Calculated properties

We ran r²SCAN+rVV10 on the reaction O-Sn(NMe2)3* + O3 → O-Sn(NMe2)2(NMeCH2-OOOH)* (oxidant's insertion; following O-H* + Sn(NMe2)4 → O-Sn(NMe2)3* + HNMe2; the grafted Sn is bonded to one O of the surface) on α-cristobalite SiO<sub>2</sub>(101) with 4.9 Q3 silanols (single Si-OH) per nm² (surface cell area 1.63 nm²) (remark: not checked against measurements; a higher saddle may lie on the way; a lower path may exist; one determinant describes ozone poorly) and found that its transition state energy with respect to the isolated reactants is -0.63 eV and its reverse barrier height with respect to an intermediate is 1.98 eV.
We ran rev-vdW-DF2//r²SCAN+rVV10 on the reaction Ru(chd)(CO)3 → C9H7O3Ru* + H* (by C-H scission; Ru(chd)(CO)3 = tricarbonyl(1,3-cyclohexadiene)ruthenium) at a full inhibitor layer of ethanol (bound by EtOH → C2H5O* + ½ H2; 5.7 per nm²) on clean ruthenium (0001) surface (1.57 nm² surface unit cell) (remark: not checked against measurements; an unconfirmed saddle; the inhibitors move aside, over an unknown barrier) and found that its TS energy relative to separated reactants is 1.48 eV, its ΔE‡ (from the adsorbed state) is 1.88 eV and its ΔE<sub>TS</sub>, inhibited minus uninhibited surface, each at its best site is 3.88 eV.
We ran rev-vdW-DF2//r²SCAN+rVV10 on the reaction RuO4 → RuO4* (in which the surface's Si-N bond parts) at a full inhibitor layer of butylamine (bound by BuNH2 → C4H11N*; 1.7 per nm²), less one molecule per cell, on a-Si<sub>3</sub>N<sub>4</sub> with an areal density of 4.3 per nm² for NH<sub>2</sub> and 4.3 per nm² for NH (1.16 nm² surface unit cell) (remark: not checked against measurements; a lower path may exist; from a constrained structure, not a true saddle; its edge-sharing tetrahedra may be unusually reactive; one patch of a glass that a learned potential made; the slab has a lower form) and found that its TS energy relative to separated reactants is 1.64 eV and its ΔE<sub>TS</sub>, inhibited minus uninhibited surface, each at its best site is 1.31 eV.
We ran rev-vdW-DF2//r²SCAN+rVV10 on the reaction O-[C3H9Si]* + Hf(NMe2)4 → O-Hf(NMe2)3* + [C3H9Si]NMe2 (Hf(NMe2)4 = tetrakis(dimethylamido)hafnium) at a full inhibitor layer of (diethylamino)trimethylsilane (bound by SiMe3(NEt2) + H* → SiC3H9* + C4H11N; 2.5 per nm²) on amorphous HfO<sub>2</sub> film surface with an areal OH density of 6.7/nm² (1.19 nm² surface unit cell) (remark: not checked against measurements; an unconfirmed saddle; one patch of a glass that a learned potential made; other bonds change too) and found that its TS energy relative to separated reactants is 1.05 eV and its ΔE‡ (from the adsorbed state) is 1.77 eV.
We ran optB88-vdW//r²SCAN+rVV10 on the reaction [C5H7O2]* + HfCp(NMe2)3 → NMe2* + [C5H7O2]Hf(C5H5)(NMe2)2* (HfCp(NMe2)3 = (cyclopentadienyl)tris(dimethylamido)hafnium) at a full inhibitor layer of acetylacetone (enol) (bound by Hacac → C5H7O2* + ½ H2; 2.7 per nm²) on clean tungsten (110) surface (1.48 nm² surface unit cell) (remark: not checked against measurements; from a constrained structure, not a true saddle) and found that its TS energy relative to separated reactants is 3.71 eV and its ΔE‡ (from the adsorbed state) is 4.68 eV.
When the reaction Mo(CO)6 → Mo(CO)5* + CO at a full inhibitor layer of ethanol (bound by EtOH + OH* → C2H5O* + H2O; 5.4 per nm²), less one molecule per cell, on amorphous Al2O3 with 7.2 OH per nm² (1.11 nm² cell) is calculated with r²SCAN+rVV10 (remark: not checked against measurements; an unconfirmed saddle; one patch of a glass that a learned potential made; the slab has a lower form), the TS energy relative to separated reactants is 2.49 eV and the ΔE‡ (from the adsorbed state) is 3.24 eV.